Crystal, Space group, System, Functional, Defect formation energy with EF halfway between the VBM and CBM [eV]
LiTaF6, R-3, "Ta on Li's site, in the growth that favours it most", r2SCAN with HSE06 band edges, -2.79